formula & symmetry & functional & incompressibility [GPa] \\
\hline
VFe2Al & Fm-3m & PBEsol & 240 \\
ordered TiSi$_{0.5}$Ge$_{0.5}$O$_4$ & I$\bar{4}$m2, no. 119 & PBEsol & 228 \\